ScZrTc<sub>4</sub> in F-43m was studied in r2SCAN meta-GGA, where its formation energy equals -0.32 eV per atom.

KLuO<sub>2</sub> in R-3m was studied in r2SCAN meta-GGA, where its formation energy equals -3.02 eV per atom.

AgAlGeTe<sub>4</sub> in I-4 was studied in HSE06+D3, where its formation energy equals -0.20 eV per atom.

Within r2SCAN meta-GGA, Ba<sub>2</sub>YbSc<sub>2</sub>S<sub>6</sub> in C2/c is found to have a formation energy of -2.31 eV per atom.

Ruddlesden–Popper Sr<sub>3</sub>V<sub>2</sub>O<sub>7</sub> was studied in r²SCAN+U, where its formation energy equals -2.98 eV per atom.

RbLi2ErBr4Cl2 in C2 was studied in r²SCAN+rVV10, where its formation energy equals -2.10 eV per atom.

Within r2SCAN meta-GGA, Sr<sub>4</sub>Ga<sub>10</sub>Ge<sub>13</sub> in I-43m is found to have a formation energy of -0.32 eV per atom.

Be<sub>3</sub>AlN<sub>3</sub> in P-31m was studied in HSE06 hybrid DFT, where its formation energy equals -1.09 eV per atom.